| formula | symmetry | functional | remark | result | experiment |
|---|---|---|---|---|---|
| monoclinic SnCuYSeS2 | Cc, monoclinic | r²SCAN | - | longitudinal wave speed c_L in a polycrystal 3.889 km s⁻¹; polycrystalline shear wave velocity 2.213 km s⁻¹; Debye temperature from elastic constants 258.6 K | - |
| monoclinic tin lead chloride Sn3PbCl8 | Cm, monoclinic | GGA-PBEsol | - | longitudinal wave speed c_L in a polycrystal 2.674 km s⁻¹; polycrystalline shear wave velocity 1.393 km s⁻¹; Debye temperature from elastic constants 152.4 K | - |
| cubic intermetallic Mn3Co | Pm-3m, cubic | PET-OMAD-S (machine-learned potential) | - | longitudinal wave speed c_L in a polycrystal 7.230 km s⁻¹; polycrystalline shear wave velocity 4.011 km s⁻¹; Debye temperature from elastic constants 614.2 K | - |
| orthorhombic ordered Ba0.5Sr0.5PtGe3 | Amm2, orthorhombic | GGA-PBEsol | - | longitudinal wave speed c_L in a polycrystal 4.150 km s⁻¹; polycrystalline shear wave velocity 2.249 km s⁻¹; Debye temperature from elastic constants 272.2 K | - |
| cubic IrPTe | P2_13, cubic | PET-MAD-S 1.6 (machine-learned potential) | - | longitudinal wave speed c_L in a polycrystal 5.171 km s⁻¹; polycrystalline shear wave velocity 3.102 km s⁻¹; Debye temperature from elastic constants 385.4 K | - |
| orthorhombic ordered ZrCu2Si0.5Ge1.5 | Amm2, orthorhombic | GGA-PBEsol | doubtful: it relaxed to a cell whose proportions differ from the given one's by over 8% | longitudinal wave speed c_L in a polycrystal 5.239 km s⁻¹; polycrystalline shear wave velocity 2.561 km s⁻¹; Debye temperature from elastic constants 348.4 K | - |
| SnSi2Ge3N8 | Pm | GGA-PBEsol | - | longitudinal wave speed c_L in a polycrystal 7.558 km s⁻¹; polycrystalline shear wave velocity 3.811 km s⁻¹; Debye temperature from elastic constants 550.1 K; hole effective mass (harmonic mean over directions) 1.422 m_e | - |
| monoclinic Bi3Y3La3Te2Se | Cm, monoclinic | GGA-PBEsol | - | longitudinal wave speed c_L in a polycrystal 3.758 km s⁻¹; polycrystalline shear wave velocity 2.080 km s⁻¹; Debye temperature from elastic constants 220.5 K | - |
| La3AlS | Pm-3m | MACE-MPA-0 (machine-learned potential) | - | longitudinal wave speed c_L in a polycrystal 4.048 km s⁻¹; polycrystalline shear wave velocity 2.090 km s⁻¹; Debye temperature from elastic constants 217.8 K | - |
| cubic barium strontium germanide BaSrGe | F-43m, cubic | PET-OMat-S (machine-learned potential) | - | longitudinal wave speed c_L in a polycrystal 3.004 km s⁻¹; polycrystalline shear wave velocity 1.577 km s⁻¹; Debye temperature from elastic constants 152.3 K | - |
| cubic ruthenium aluminum germanide Ru4Al3Ge | Im-3m, cubic | r²SCAN | - | longitudinal wave speed c_L in a polycrystal 6.700 km s⁻¹; polycrystalline shear wave velocity 3.708 km s⁻¹; Debye temperature from elastic constants 519.7 K | - |
| cubic intermetallic ZrMoV4 | F-43m, cubic | PET-OMat-S (machine-learned potential) | - | longitudinal wave speed c_L in a polycrystal 5.191 km s⁻¹; polycrystalline shear wave velocity 1.967 km s⁻¹; Debye temperature from elastic constants 266.9 K | - |
| orthorhombic ordered Ga0.2Al0.8As0.8Sb0.2 | Imm2, orthorhombic | r²SCAN | - | longitudinal wave speed c_L in a polycrystal 5.541 km s⁻¹; polycrystalline shear wave velocity 3.198 km s⁻¹; Debye temperature from elastic constants 365.9 K | - |
| tetragonal intermetallic HfMnPt2 | I4/mmm, tetragonal | GGA-PBEsol | - | longitudinal wave speed c_L in a polycrystal 4.380 km s⁻¹; polycrystalline shear wave velocity 2.307 km s⁻¹; Debye temperature from elastic constants 307.6 K | - |
| Ga2Al3P3As2 | Imm2 | GGA-PBEsol | - | longitudinal wave speed c_L in a polycrystal 6.223 km s⁻¹; polycrystalline shear wave velocity 3.538 km s⁻¹; Debye temperature from elastic constants 422.8 K | - |
| cubic CsPN2 | Fd-3m, cubic | MACE-MPA-0 (machine-learned potential) | - | longitudinal wave speed c_L in a polycrystal 7.374 km s⁻¹; polycrystalline shear wave velocity 4.657 km s⁻¹; Debye temperature from elastic constants 626.5 K | - |
| monoclinic intermetallic Zr4Ti2AgIn | Pm, monoclinic | GGA-PBEsol | - | longitudinal wave speed c_L in a polycrystal 5.079 km s⁻¹; polycrystalline shear wave velocity 2.762 km s⁻¹; Debye temperature from elastic constants 340.0 K | - |
| cubic Sc2GeSe4 | Fd-3m, cubic | PET-MAD-S 1.6 (machine-learned potential) | - | longitudinal wave speed c_L in a polycrystal 3.970 km s⁻¹; polycrystalline shear wave velocity 1.682 km s⁻¹; Debye temperature from elastic constants 191.7 K | - |
| orthorhombic calcium cadmium copper oxide CaCdCu4O6 | Pmm2, orthorhombic | HSE06 | - | longitudinal wave speed c_L in a polycrystal 4.682 km s⁻¹; polycrystalline shear wave velocity 2.425 km s⁻¹; Debye temperature from elastic constants 351.4 K | - |
| hexagonal cadmium oxide CdO | P6_3/mmc, hexagonal | GGA-PBEsol | - | longitudinal wave speed c_L in a polycrystal 4.635 km s⁻¹; polycrystalline shear wave velocity 1.873 km s⁻¹; Debye temperature from elastic constants 254.4 K | CdO (Fm-3m): Debye temperature = 450 K |
| cubic intermetallic Nb3W5 | Im-3m, cubic | PET-OMat-S (machine-learned potential) | - | longitudinal wave speed c_L in a polycrystal 4.913 km s⁻¹; polycrystalline shear wave velocity 2.369 km s⁻¹; Debye temperature from elastic constants 309.1 K | - |
| cubic intermetallic TiAl7 | Fm-3m, cubic | PET-OMat-S (machine-learned potential) | - | longitudinal wave speed c_L in a polycrystal 6.958 km s⁻¹; polycrystalline shear wave velocity 3.674 km s⁻¹; Debye temperature from elastic constants 482.9 K | - |
| tetragonal SnCuZnSiAs4 | I-4, tetragonal | LDA | - | longitudinal wave speed c_L in a polycrystal 4.501 km s⁻¹; polycrystalline shear wave velocity 2.217 km s⁻¹; Debye temperature from elastic constants 265.0 K | - |
| cubic intermetallic CaGa3 | Pm-3m, cubic | MACE-MPA-0 (machine-learned potential) | - | longitudinal wave speed c_L in a polycrystal 3.877 km s⁻¹; polycrystalline shear wave velocity 2.304 km s⁻¹; Debye temperature from elastic constants 277.7 K | - |